BaNiAl4 [Cmcm], (130) surface, no spin; DFT-r2SCAN; E_surf: 0.50 J m⁻²
Sc2Te3 [Fddd, #70], Cl at an interstitial site; r2SCAN+rVV10, against HSE06's band edges; depth of the donor charge transition level from the CBM: 0.30 eV; energy of the defect's acceptor level (E_VBM = 0): 0.30 eV; deepest defect transition level, from the nearer of the VBM and CBM: 0.30 eV
In9Ni4La11 [Cmmm, #65]; DFT-r2SCAN; average formation energy E_f for a vacancy set: 1.09 eV
LaGeSi [I41md]; DFT-r2SCAN; modulus of rigidity: 25 GPa; tensile modulus: 68 GPa
NbTaMgBa3O9 [P3m1, #156]; DFT-r2SCAN; density: 6.89 g/cm3; energy above the convex hull of competing phases: 0 meV per atom; E_coh: 6.45 eV atom⁻¹
MoNb2O8 [P1, #1], neutral Nb vacancy defect; DFT-r2SCAN; net magnetic moment of the vacancy supercell relative to the pristine supercell: 1 μ_B
defect chalcopyrite In2HgTe4 [I-4, #82]; DFT-r2SCAN; modulus of rigidity: 14 GPa; tensile modulus: 36 GPa
gamma-Ta2Ba4O9 [P6_3/m, #176]; DFT-HSE06; calculated bandgap energy: 5.64 eV
Zn16RuSi15O48 [P1]; DFT-r2SCAN; magnetization M: 0.00 μ_B/atom
AgSi31B16P16 [C2]; DFT-r2SCAN; magnetization M: 0.02 μ_B/atom
Nb3Sr2RbO10 [P4/mmm, #123], neutral O vacancy defect, O-rich conditions; DFT-r2SCAN; E_f: 3.18 eV
Al3Ca2Si(21-31) surface [R-3m, #166]; DFT-r2SCAN; WF: 3.17 eV
AgYTe2 [C2/m, #12]; DFT-HSE06; calculated smallest valence-to-conduction band separation at the same k-point: 1.64 eV; calculated energy gap including spin-orbit interaction: 1.23 eV
Mo2N(1 0 5) surface [I4_1/amd, #141]; DFT-r2SCAN; WF: 3.83 eV [experiment: Mo2N (phase not stated): work function 5.33 eV]
ScO2 [C2/m, #12]; DFT-HSE06; calculated smallest valence-to-conduction band separation at the same k-point: 5.46 eV
Pd7In [Fm-3m], (111) surface; DFT-r2SCAN (remark: on the Pd side of (111), with the saddle 0.72 eV below the gas); r2SCAN activation energy for H2S dissociation from the gas phase: 0.00 eV
BiLaSe3 [Pnma, #62]; DFT-HSE06; calculated bandgap energy: 1.74 eV
S [P3_221, #154]; r2SCAN+rVV10; density: 2.24 g/cm3; energy above the convex hull of competing phases: 22 meV per atom; E_coh: 3.05 eV atom⁻¹ [experiment: S (Fddd): cohesive energy 2.88 eV per atom (heat of sublimation at 298 K); S (S8 molecular solid, Fddd): density 2.07 g/cm³ (298 K)]
Pb8Zr5Ti3O24 [Pm], Tl on Pb's site; r2SCAN, against HSE06's band edges; depth of the donor charge transition level from the CBM: 2.61 eV; energy of the defect's acceptor level (E_VBM = 0): 1.01 eV; deepest defect transition level, from the nearer of the VBM and CBM: 1.01 eV; defect luminescence band maximum: 1.78 eV; classical energy barrier to non-radiative capture at the defect: 0.76 eV
CdMgTeS [R3m, #160]; r2SCAN+rVV10; bulk modulus: 47 GPa
TiNb6Mo3 [P21/m]; DFT-r2SCAN; elongation of the equilibrium morphology: 1.01; flatness of the crystal's equilibrium form: 1.01; average surface energy of the equilibrium crystal shape: 2.528 J m⁻²; formation energy ΔEf for a 5 nm crystallite: 0.268 eV atom⁻¹; particle sphericity from the Wulff construction: 0.95
Ag5I4Cl [R3m, #160]; the study of doping limits (r2SCAN+rVV10, against HSE06's band edges); EC − EF at the n-type doping limit: 1.68 eV; VBM-referenced Fermi energy at the hole-doping limit: -0.17 eV
Pd5Si [C2/m, #12], Zn at an interstitial site; DFT-PBEsol (remark: with one Pd atom pushed out of its site); binding energy of an extra zinc atom to the host lattice: -0.66 eV; voltage on addition of one Zn atom: -0.33 V; partial atomic volume of a single added Zn atom: 20.6 Å3
Tl4Si5O12 [C2/c, #15]; PBE0; heat of formation: -2.32 eV atom⁻¹
Ni3Ge4 [C2/m], (001) surface, no spin; DFT-r2SCAN; WF: 4.53 eV
Ti2ZrO6 [P1, #1], Se at an interstitial site; the study of a defect in HSE06 (with r2SCAN's lattice and size correction); donor level below the CBM (HSE06): 0.97 eV; EA − E_VBM of the defect (HSE06): 3.61 eV; HSE06 depth of the defect's deepest level from the nearer band edge: 2.09 eV
Y3SiN2(10-10) surface [P6_3/mmc, #194]; r2SCAN+rVV10; E_surf: 1.21 J m⁻²
HfS2 [P-3m1, #164]; DFT-r2SCAN; modulus of rigidity: 20 GPa; tensile modulus: 49 GPa
GaSb15Br48 [Cm, #8]; HSE06+D3; mean atomic volume: 32.2 Å³/atom
Na4OBr2 [I4/mmm, #139]; derived from HSE06, and from the study of self-trapping (r2SCAN+rVV10, with the carrier's self-interaction removed); calculated band gap minus the self-trapped hole level depth: 1.97 eV
ZrLu2O5(0 0 1) surface [P1, #1]; DFT-r2SCAN; E_surf: 1.02 J m⁻²
wurtzite CdTe [P63mc]; r2SCAN+rVV10; energy of the next band above the CBM at the same k-point, relative to the CBM: 0.79 eV; minimum VB1–VB2 splitting over states near the VBM: 0.00 eV; effective hole mass mh* along the direction of smallest mass: 0.76 m_e; highest hole effective mass in any crystal direction: 1.12 m_e; splitting between the spin-up and spin-down valence band maxima: 0.00 eV; vertical energy spacing from the valence band edge to the next band below: 0.00 eV [experiment: CdTe (zincblende, F-43m): hole mass 0.63 m_e (300 K)]